Computed values

With rev-vdW-DF2, we obtain for the reaction Ni(C2H5)Cl* → Ni(C2H4)Cl* + H* on Al/Ni-terminated NiAl(110) (remark: this method missed its lab check; the barrier may be too low, as DFT didn't follow the whole path) an activation energy from the adsorbed reactant of 0.49 eV.
With DD-RSH-CAM, we obtain for the B_O defect in HfZrO4 (HZO) [P2_1, no. 4] (ordered alloy structure, 2a position with a local environment of 2 Zr, 1 Hf and 1 O, site–neighbour distances averaging 2.21 Å) a transition level ε(+1/−1) measured from the VBM of 4.81 eV, a transition level ε(+1/−1) measured down from the CBM of 1.93 eV, a transition level ε(−1/−3) measured from the VBM of 5.26 eV and a transition level ε(−1/−3) measured down from the CBM of 1.48 eV.
Calculations on a free-standing (110) film of 4 cation layers cut from rutile (P42/mnm) TiO2 (2×1 cell, with 5 H2O taken up on each face per 38 Å² cell) with r2SCAN+rVV10 (remark: not checked against measurements) yield an average bond length of 2-fold coordinated surface O of 1.86 angstrom, a mean Bader charge of 2-coordinate oxygen at the surface of -1.12 e, an average bond length of 3-fold coordinated surface O of 1.96 angstrom, a mean Bader charge of 3-coordinate oxygen at the surface of -1.19 e, a mean OH–cation bond distance for surface OH with 1 cation neighbour of 1.91 angstrom and an avg. OH Bader charge (at the surface, bound to 1 cation) of -0.60 e.
Calculations on O interstitial in amorphous In-Ga-O (In:Ga = 1:1) (at a site where it rests at charge 0 as a peroxide ion, with O bonded to Ga at 1.97 Å, In at 2.23 Å, In at 2.53 Å, and O bonded to Ga at 1.85 Å, In at 2.34 Å) with HISS (remark: a learned potential made the glass; not checked against measurements, and a related check on crystals missed; one site in one model) yield a transition level ε(0/−2) measured down from the CBM of 1.27 eV and a transition level ε(0/−2) measured from the VBM of 2.27 eV.
With HSE06 hybrid DFT, we obtain for a Ga atom (bonded to 2 Si at 2.36 Å and 2 P at 2.41 Å; at the interface) in a stack of heteroepitaxial GaP on Si(001) constrained to the substrate's in-plane lattice constant (remark: one small model of the interface) a net charge on Ga from ground-state IAO population analysis of -0.06 e.
Calculations on a Cl atom (in Cl2Hf; bonded to Hf) of the adsorbed product of the step HfCl3* → HfCl2* + Cl* (earlier: HfCl4 dissociates at its bond to Cl) on clean m-HfO2(-111) (θ = 0.76 nm⁻²) with HSE06 ΔSCF on r2SCAN+rVV10 geometries (remark: not checked against measurements; the product may have lower forms) yield a ΔEB(Cl 2p3/2) relative to Hf-bonded Cl in HfCl4 gas of -2.31 eV.
Calculations on the gas-phase reaction Zn(C2H5)I → Zn(C2H5) + I with a collision-limit estimate on CCSD(T)//PBE0-D3(BJ) with Lindemann falloff (remark: not checked against measurements) yield a log10 of the upper-bound rate coefficient in s⁻¹ (300 °C, 100 Pa N2 buffer gas) of -14.3.
With HSE06 hybrid DFT, we obtain for monoclinic HfO2, space group P21/c, doped with boron (6.25% of cation sites) and containing 1.56% compensating oxygen vacancies (σ = 0, single SQS configuration, Hf30B2O63) a ⟨ε^S⟩, static relative permittivity of 16.0, a lowest eigenvalue of the clamped static dielectric tensor of 14.2, an intermediate principal static dielectric constant at constant strain of 16.3 and a highest principal static relative permittivity at constant strain of 17.6.
With HSE06 on r2SCAN geometries, we obtain for an O atom (bonded to 4 In; 3.35 Å from the defect) at interstitial H (charge -1; as H on metal; nearest metals In at 1.7 Å, In at 1.9 Å, In at 2.7 Å, In at 2.8 Å and In at 3.4 Å) in a-InZnO (In:Zn = 1:1) (remark: such values missed their lab check; a learned potential made the glass; usually not the lowest form at this charge; the sign means little, as η is near 1) a C_Q (e²qQ/h) of ¹⁷O of -1.39 MHz.
With DFT (PBEsol), we obtain for substitutional Mo on the W site at the 1/2⟨111⟩ screw dislocation in W (tungsten) [Im-3m, no. 229] (Burgers vector b = 1/2⟨111⟩, ξ = ⟨111⟩, linear defect density of 1 per 8.2 Å) a distance between Mo and its closest neighboring atom in the bulk of 2.73 angstrom and a net charge on the molybdenum atom from Löwdin population analysis, in the bulk of 0.15 e.
With rev-vdW-DF2//r2SCAN+rVV10, we obtain for the ligand transfer F* + Hacac → acac* + HF, which hands acac to a top Al atom (originally bonded to 4 F and 2 O) on AlOF in amorphous form (1.39 nm² supercell) (remark: not checked against measurements; one site of one small amorphous model; other bonds change too; the starting site has a lower form) a final-state energy before desorption, relative to the separated reactants of 0.81 eV.
Calculations on substitutional Y_Hf defect at the (100) 180° domain wall of Pca2_1 Hf0.5Zr0.5O2 (with the tetragonal pattern reversed and the polar layers in register, cations ordered in planes that alternate along c, charge -1, defect at (0, 0, 0) of the non-polar parent's cell, one defect per 51 Å² of wall, wall moving with oxygen crossing the cation plane) with PBEsol on r2SCAN+rVV10 geometries (remark: not checked against measurements; uncorrected for its images' field, which can attract the wall) yield an easier-direction activation barrier for a domain-wall step across the defect of 0.025 eV, an Eb (wall step through the defect, harder direction) of 0.169 eV, an overall activation energy for the domain wall to cross the defect, easier direction of 0.247 eV and an Ea for domain-wall motion past the defect (overall, hard direction) of 0.253 eV.